compound, symmetry, system, functional, remark, result
La2 Na1 Te4 Tl1, #10, -, DFT (PBEsol), -, hole mass (harmonic mean over directions) 0.296 m_e
Li1 Pt3 Sb4 Sr2, #115, -, PET-OMat-S (machine-learned potential), without LO-TO splitting, highest zone-center phonon 338 cm⁻¹
ZrTiSe4, P2/m, -, r2SCAN+rVV10+SOC, -, density of states within about 0.2 eV of the Fermi level 0.111 states/eV per atom
As4 B2 In3 Sb1, #44, "uniaxially strained by -3.6% along [100], zero transverse strain", r2SCAN meta-GGA, doubtful, energy relative to the unstrained cell 8.994 meV/atom
Cu1 Ni1 Si2 Zr1, #119, -, SevenNet-0 (machine-learned potential), -, bulk modulus 146 GPa
ordered Hf0.25Zr0.75CoFeIn, #215, -, HSE06 hybrid DFT, doubtful, electron effective mass 0.47 electron masses
Hg1 In1 P1 Se1, #160, -, PET-OMat-S (machine-learned potential), without LO-TO splitting, highest zone-center phonon 285 cm⁻¹
Hf2Ge, I4/mcm, -, MACE-MPA-0 (machine-learned potential), -, volume 19.4 Å³ per atom